orthorhombic MgGeN2 [Pna21], (010) surface
functional: HSE06, as a correction to r2SCAN
ionisation energy by HSE06: 6.42 eV
electron affinity by HSE06: 2.31 eV